Relaxed structures from a DFT study of these cases:
- I in place of one Ti atom 2.2 Å below the TiN(100) surface
- I in place of one Ti atom 4.2 Å below the TiN(100) surface

They can include metastable forms, forms that only their symmetry keeps from distorting, and reference structures, such as a clean host or a free molecule. Many lattices were held, and may come from another functional. Learned potentials proposed many of the starting structures, and made any amorphous part.

A slab (1 I, 48 N and 47 Ti atoms), relaxed in rev-vdW-DF2 with the first 32 atoms held:
96
Lattice="8.4645 0 0 0 8.4645 0 0 0 24.1" pbc="T T F"
N 0 0 5.5
Ti 2.116 0 5.5
N 4.232 0 5.5
Ti 6.348 0 5.5
Ti 0 2.116 5.5
N 2.116 2.116 5.5
Ti 4.232 2.116 5.5
N 6.348 2.116 5.5
N 0 4.232 5.5
Ti 2.116 4.232 5.5
N 4.232 4.232 5.5
Ti 6.348 4.232 5.5
Ti 0 6.348 5.5
N 2.116 6.348 5.5
Ti 4.232 6.348 5.5
N 6.348 6.348 5.5
Ti 0 0 7.616
N 2.116 0 7.616
Ti 4.232 0 7.616
N 6.348 0 7.616
N 0 2.116 7.616
Ti 2.116 2.116 7.616
N 4.232 2.116 7.616
Ti 6.348 2.116 7.616
Ti 0 4.232 7.616
N 2.116 4.232 7.616
Ti 4.232 4.232 7.616
N 6.348 4.232 7.616
N 0 6.348 7.616
Ti 2.116 6.348 7.616
N 4.232 6.348 7.616
Ti 6.348 6.348 7.616
Ti 2.116 0.002 9.729
Ti 6.349 0.007 9.727
Ti 0.002 2.116 9.728
N 2.116 2.116 9.744
Ti 4.23 2.116 9.726
N 6.349 2.116 9.739
Ti 2.116 4.23 9.726
N 4.234 4.234 9.742
Ti 6.348 4.224 9.723
N 8.462 4.234 9.741
Ti 0.008 6.348 9.727
N 2.116 6.349 9.739
Ti 4.225 6.348 9.723
N 6.349 6.349 9.701
N 4.234 8.462 9.741
N 8.463 8.463 9.733
N 6.349 0.004 11.829
N 4.236 2.115 11.825
N 8.46 2.115 11.825
N 2.115 4.235 11.825
N 6.349 4.228 11.827
N 0.005 6.348 11.828
N 4.228 6.349 11.827
Ti 6.347 6.347 11.777
N 2.115 8.459 11.825
Ti 2.115 2.115 11.89
Ti 6.348 2.117 11.857
Ti 4.238 4.238 11.879
Ti 8.458 4.242 11.873
Ti 2.118 6.347 11.856
Ti 4.243 8.458 11.873
Ti 8.455 8.454 11.861
Ti 2.091 0.015 13.941
Ti 0.015 2.09 13.941
Ti 4.211 2.115 13.939
Ti 2.116 4.21 13.939
N 6.352 6.351 13.893
N 2.113 2.112 13.99
N 6.345 2.116 13.966
N 4.238 4.238 13.983
N 8.458 4.239 13.98
Ti 6.347 4.321 13.951
N 2.117 6.344 13.966
Ti 4.322 6.347 13.952
Ti 8.379 6.371 13.954
Ti 6.372 8.378 13.955
N 4.24 8.458 13.98
N 8.458 8.457 14.004
Ti 6.35 2.117 15.941
Ti 8.397 4.296 15.948
Ti 2.119 6.347 15.94
Ti 4.296 8.397 15.948
N 6.336 0.099 16.02
Ti 2.1 2.101 15.973
N 8.452 2.14 16.042
N 6.35 4.134 16.033
Ti 4.296 4.294 15.954
N 0.099 6.336 16.02
N 4.134 6.349 16.033
N 2.14 8.451 16.041
N 4.238 2.114 16.093
N 2.114 4.238 16.093
Ti 8.37 8.366 16.116
I 0.143 0.135 18.874

A slab (1 I, 48 N and 47 Ti atoms), relaxed in rev-vdW-DF2 with the first 32 atoms held:
96
Lattice="8.4645 0 0 0 8.4645 0 0 0 24.1" pbc="T T F"
N 0 0 5.5
Ti 2.116 0 5.5
N 4.232 0 5.5
Ti 6.348 0 5.5
Ti 0 2.116 5.5
N 2.116 2.116 5.5
Ti 4.232 2.116 5.5
N 6.348 2.116 5.5
N 0 4.232 5.5
Ti 2.116 4.232 5.5
N 4.232 4.232 5.5
Ti 6.348 4.232 5.5
Ti 0 6.348 5.5
N 2.116 6.348 5.5
Ti 4.232 6.348 5.5
N 6.348 6.348 5.5
Ti 0 0 7.616
N 2.116 0 7.616
Ti 4.232 0 7.616
N 6.348 0 7.616
N 0 2.116 7.616
Ti 2.116 2.116 7.616
N 4.232 2.116 7.616
Ti 6.348 2.116 7.616
Ti 0 4.232 7.616
N 2.116 4.232 7.616
Ti 4.232 4.232 7.616
N 6.348 4.232 7.616
N 0 6.348 7.616
Ti 2.116 6.348 7.616
N 4.232 6.348 7.616
Ti 6.348 6.348 7.616
N 4.232 0 9.692
Ti 0 2.125 9.742
N 2.112 2.115 9.739
Ti 4.232 2.128 9.669
N 6.352 2.115 9.739
Ti 2.117 4.233 9.731
N 4.232 4.236 9.736
Ti 6.348 4.233 9.732
Ti 0 6.336 9.728
Ti 4.232 6.323 9.718
Ti 2.098 8.46 9.732
Ti 6.367 8.46 9.732
N 0 4.231 9.756
N 2.112 6.346 9.755
N 6.352 6.346 9.755
N 0 8.46 9.752
N 4.232 2.227 11.659
Ti 4.232 8.375 11.683
N 2.111 0 11.838
N 6.354 0 11.838
Ti 2.023 2.136 11.839
Ti 6.442 2.136 11.839
N 2.113 4.236 11.848
N 6.351 4.236 11.848
N 0 6.345 11.846
N 4.232 6.352 11.849
N 0 2.109 11.852
Ti 0 4.233 11.901
Ti 4.232 4.304 11.883
Ti 2.117 6.353 11.917
Ti 6.347 6.353 11.917
Ti 0 8.454 11.889
I 4.232 1.537 13.68
Ti 0 2.075 13.961
N 0 4.233 14.025
Ti 2.137 4.226 13.973
Ti 6.328 4.226 13.973
N 2.113 6.324 14.049
Ti 4.232 6.326 13.961
N 6.351 6.324 14.049
Ti 0 6.353 13.961
N 0 8.443 14.042
Ti 2.155 8.422 13.994
Ti 6.309 8.422 13.994
N 1.965 2.177 14.119
N 6.499 2.177 14.118
N 4.232 4.237 14.053
N 4.232 8.145 14.649
Ti 0 4.217 15.998
Ti 4.232 4.18 16.029
Ti 2.085 6.292 16.044
Ti 6.38 6.292 16.044
Ti 0 8.434 16.03
Ti 2.095 2.108 16.073
Ti 6.37 2.108 16.073
N 0 2.093 16.205
N 2.105 4.195 16.168
N 6.359 4.195 16.168
N 0 6.308 16.177
N 2.08 8.424 16.282
N 6.385 8.424 16.282
N 4.232 2.104 16.382
N 4.232 6.233 16.39
Ti 4.232 8.328 16.463

A slab (1 I, 48 N and 47 Ti atoms), relaxed in rev-vdW-DF2 with the first 32 atoms held:
96
Lattice="8.4645 0 0 0 8.4645 0 0 0 24.1" pbc="T T F"
N 0 0 5.5
Ti 2.116 0 5.5
N 4.232 0 5.5
Ti 6.348 0 5.5
Ti 0 2.116 5.5
N 2.116 2.116 5.5
Ti 4.232 2.116 5.5
N 6.348 2.116 5.5
N 0 4.232 5.5
Ti 2.116 4.232 5.5
N 4.232 4.232 5.5
Ti 6.348 4.232 5.5
Ti 0 6.348 5.5
N 2.116 6.348 5.5
Ti 4.232 6.348 5.5
N 6.348 6.348 5.5
Ti 0 0 7.616
N 2.116 0 7.616
Ti 4.232 0 7.616
N 6.348 0 7.616
N 0 2.116 7.616
Ti 2.116 2.116 7.616
N 4.232 2.116 7.616
Ti 6.348 2.116 7.616
Ti 0 4.232 7.616
N 2.116 4.232 7.616
Ti 4.232 4.232 7.616
N 6.348 4.232 7.616
N 0 6.348 7.616
Ti 2.116 6.348 7.616
N 4.232 6.348 7.616
Ti 6.348 6.348 7.616
N 0 -0.001 9.741
Ti 2.117 0.001 9.726
N 4.232 0 9.728
Ti 6.347 0.001 9.726
Ti 0 2.116 9.721
N 2.116 2.116 9.728
Ti 4.232 2.116 9.695
N 6.349 2.116 9.728
N 0 4.233 9.741
Ti 2.117 4.231 9.726
N 4.232 4.233 9.728
Ti 6.347 4.231 9.726
Ti 0 6.348 9.72
N 2.116 6.348 9.741
Ti 4.232 6.348 9.721
N 6.349 6.348 9.741
N 0 2.116 11.839
Ti 2.063 2.116 11.796
N 4.232 2.116 11.806
Ti 6.401 2.116 11.797
N 2.114 4.235 11.836
N 6.351 4.235 11.836
Ti 4.232 4.285 11.796
N 0 6.348 11.823
N 4.232 6.348 11.839
Ti 4.232 8.411 11.797
N 2.114 8.462 11.836
N 6.351 8.462 11.836
Ti 0 0.007 11.866
Ti 0 4.226 11.866
Ti 2.123 6.348 11.866
Ti 6.342 6.348 11.866
Ti 2.056 4.292 13.947
Ti 6.408 4.292 13.947
Ti 0 6.349 13.929
Ti 2.056 8.405 13.947
Ti 6.408 8.405 13.947
Ti 0 2.116 13.968
N 2.109 2.116 14.022
N 6.355 2.116 14.022
N 0 4.234 13.983
N 4.232 4.239 14.022
N 2.115 6.348 13.983
Ti 4.232 6.348 13.968
N 6.35 6.348 13.983
N 0 8.463 13.983
N 4.232 8.458 14.022
I 4.232 2.116 14.051
Ti 1.985 2.116 16.042
Ti 6.479 2.116 16.042
Ti 0 4.259 15.983
Ti 4.232 4.363 16.042
Ti 2.089 6.348 15.983
Ti 6.375 6.348 15.983
Ti 4.232 8.334 16.042
Ti 0 8.438 15.983
N 4.232 2.116 16.115
N 2.12 0.004 16.175
N 6.345 0.004 16.175
N 0 2.116 16.2
N 2.12 4.229 16.175
N 6.345 4.229 16.175
N 0 6.349 16.155
N 4.232 6.348 16.2

A slab (1 I, 48 N and 47 Ti atoms), relaxed in rev-vdW-DF2 with the first 32 atoms held:
96
Lattice="8.4645 0 0 0 8.4645 0 0 0 24.1" pbc="T T F"
N 0 0 5.5
Ti 2.116 0 5.5
N 4.232 0 5.5
Ti 6.348 0 5.5
Ti 0 2.116 5.5
N 2.116 2.116 5.5
Ti 4.232 2.116 5.5
N 6.348 2.116 5.5
N 0 4.232 5.5
Ti 2.116 4.232 5.5
N 4.232 4.232 5.5
Ti 6.348 4.232 5.5
Ti 0 6.348 5.5
N 2.116 6.348 5.5
Ti 4.232 6.348 5.5
N 6.348 6.348 5.5
Ti 0 0 7.616
N 2.116 0 7.616
Ti 4.232 0 7.616
N 6.348 0 7.616
N 0 2.116 7.616
Ti 2.116 2.116 7.616
N 4.232 2.116 7.616
Ti 6.348 2.116 7.616
Ti 0 4.232 7.616
N 2.116 4.232 7.616
Ti 4.232 4.232 7.616
N 6.348 4.232 7.616
N 0 6.348 7.616
Ti 2.116 6.348 7.616
N 4.232 6.348 7.616
Ti 6.348 6.348 7.616
N 0 0.004 9.743
Ti 2.115 0 9.723
N 4.232 0.004 9.738
Ti 6.35 0 9.723
Ti 0 2.118 9.749
N 2.12 2.116 9.739
Ti 4.232 2.118 9.69
N 6.344 2.116 9.739
N 0 4.23 9.733
Ti 2.116 4.233 9.726
N 4.232 4.228 9.737
Ti 6.349 4.233 9.726
Ti 0 6.348 9.747
N 2.119 6.349 9.743
Ti 4.232 6.346 9.748
N 6.345 6.349 9.743
N 2.116 0.003 11.815
N 6.348 0.003 11.815
N 0 2.117 11.823
N 4.232 2.117 11.772
N 2.118 4.232 11.814
N 6.346 4.232 11.814
N 0 6.35 11.818
N 4.232 6.346 11.82
Ti 0 0.012 11.871
Ti 4.232 0.05 11.896
Ti 2.173 2.112 11.894
Ti 6.291 2.112 11.894
Ti -0.001 4.221 11.866
Ti 4.232 4.179 11.892
Ti 2.128 6.354 11.875
Ti 6.336 6.354 11.876
Ti 2.158 0.048 13.917
Ti 6.306 0.048 13.916
Ti 0 2.159 13.906
Ti 2.128 4.19 13.916
Ti 6.335 4.189 13.918
Ti 0 6.311 13.915
Ti 4.232 6.342 13.9
N -0.001 0.008 13.97
N 2.103 2.114 13.975
N 6.361 2.114 13.976
N 0 4.226 13.987
N 4.233 4.248 13.971
N 2.124 6.351 13.973
N 6.34 6.351 13.974
N 4.232 8.449 13.976
Ti 0 0.022 15.926
Ti 4.232 0.058 15.919
Ti 2.174 2.116 15.924
Ti 6.29 2.117 15.925
Ti 4.231 4.172 15.907
Ti 2.136 6.344 15.94
Ti 6.328 6.345 15.94
N 2.137 4.228 16.037
N 6.328 4.228 16.043
N -0.001 6.373 16.039
N 2.118 0.003 16.075
N 6.346 0.003 16.076
N 0 2.102 16.053
Ti 0 4.202 16.089
N 4.232 6.344 16.08
N 4.231 2.115 16.212
I 0.034 4.335 18.877

A slab (1 I, 48 N and 47 Ti atoms), relaxed in rev-vdW-DF2 with the first 32 atoms held:
96
Lattice="8.4645 0 0 0 8.4645 0 0 0 24.1" pbc="T T F"
N 0 0 5.5
Ti 2.116 0 5.5
N 4.232 0 5.5
Ti 6.348 0 5.5
Ti 0 2.116 5.5
N 2.116 2.116 5.5
Ti 4.232 2.116 5.5
N 6.348 2.116 5.5
N 0 4.232 5.5
Ti 2.116 4.232 5.5
N 4.232 4.232 5.5
Ti 6.348 4.232 5.5
Ti 0 6.348 5.5
N 2.116 6.348 5.5
Ti 4.232 6.348 5.5
N 6.348 6.348 5.5
Ti 0 0 7.616
N 2.116 0 7.616
Ti 4.232 0 7.616
N 6.348 0 7.616
N 0 2.116 7.616
Ti 2.116 2.116 7.616
N 4.232 2.116 7.616
Ti 6.348 2.116 7.616
Ti 0 4.232 7.616
N 2.116 4.232 7.616
Ti 4.232 4.232 7.616
N 6.348 4.232 7.616
N 0 6.348 7.616
Ti 2.116 6.348 7.616
N 4.232 6.348 7.616
Ti 6.348 6.348 7.616
N 2.116 6.348 9.65
Ti 2.116 0.002 9.713
Ti 0.007 2.116 9.728
N 2.116 2.116 9.745
Ti 4.225 2.116 9.728
Ti 2.116 4.23 9.713
Ti 6.348 4.24 9.728
Ti 4.235 6.348 9.713
N 6.348 6.348 9.745
Ti 8.462 6.348 9.713
Ti 6.348 8.457 9.729
N 4.237 0.005 9.755
N 8.46 0.005 9.755
N 6.348 2.116 9.758
N 4.237 4.227 9.755
N 8.46 4.227 9.755
N 2.116 0.151 11.779
N 2.116 4.082 11.779
N 4.383 6.348 11.779
N 8.314 6.348 11.779
Ti 4.288 0.056 11.905
Ti 8.409 0.056 11.905
N 0.003 2.116 11.851
Ti 2.116 2.116 11.936
N 4.229 2.116 11.851
Ti 6.348 2.116 11.897
Ti 4.288 4.177 11.905
N 6.348 4.235 11.851
Ti 8.409 4.177 11.905
Ti 6.348 6.348 11.936
N 6.348 8.461 11.851
I 2.116 6.349 12.33
Ti 0.017 2.116 13.979
Ti 4.215 2.116 13.979
N 6.348 2.116 14.018
Ti 6.348 4.249 13.979
N 8.463 4.23 14.05
Ti 2.116 4.337 14.027
Ti 0.105 6.349 14.027
Ti 4.128 6.348 14.027
Ti 2.116 8.36 14.027
Ti 6.348 8.448 13.979
N 4.234 0.002 14.05
N 8.463 0.002 14.05
N 2.116 2.116 14.054
N 4.234 4.23 14.05
N 6.348 6.348 14.054
N 2.116 6.348 14.694
Ti 4.263 0.031 16.038
Ti 8.434 0.031 16.038
Ti 2.116 2.116 16.033
Ti 6.348 2.116 15.992
Ti 4.264 4.201 16.038
Ti 8.433 4.201 16.038
Ti 6.349 6.349 16.033
N 6.348 0.007 16.182
N 4.239 2.116 16.182
N 8.458 2.116 16.182
N 6.348 4.225 16.182
N 2.116 0.048 16.29
N 2.116 4.184 16.291
N 4.28 6.348 16.29
N 8.417 6.348 16.291
Ti 2.115 6.347 16.459
